According to DFT (r2SCAN), Sn substituting for As in Nb3AsSe3 (space group P63/m) (1 in 4) has a density of states within about 0.4 eV of the Fermi level of 0.439 states/eV per atom.

According to GFN1-xTB (tight binding), the Au(Ti) defect in TiS (titanium monosulfide) (space group P-6m2) (on 1 of 18 sublattice sites) has a density of states within about 0.4 eV of the Fermi level of 2.441 states/eV per atom.

According to optB88-vdW, Br1 Cs2 I5 Ta1 (space group I4mm) has a density of states within about 0.4 eV of the Fermi level of 0.773 states/eV per atom.

According to optB88-vdW, Si substituting for Nb in Nb3Se4 (space group P63/m) (1 in 12) has a density of states within about 0.4 eV of the Fermi level of 0.446 states/eV per atom.

At the DFT (r2SCAN) level, the Al(Cu) defect (site 2 of 2) in enargite-type Cu3SbS4 (on 1 of 12 sublattice sites) shows a density of states within about 0.4 eV of the Fermi level of 0.335 states/eV per atom.

At the rVV10 level, a neutral Se vacancy (site 1 of 3) in Pt3TeS2Se3 (space group P3m1) (36-atom cell) shows a density of states within about 0.4 eV of the Fermi level of 0.318 states/eV per atom.

According to rev-vdW-DF2, the I(Te) defect (site 2 of 3) in Pt4 S2 Se3 Te3 (space group Pm) (16.7% I-doped) has a density of states within about 0.4 eV of the Fermi level of 0.335 states/eV per atom.

According to HISS, N substituting for S (site 6 of 8) in Mo2VReS8 (space group Cm) (1 in 16) has a density of states within about 0.4 eV of the Fermi level of 0.198 states/eV per atom.